Computed values

Calculations on LiSnN [P63mc] with r2SCAN+rVV10 yield a K<sub>0</sub> of 60 GPa.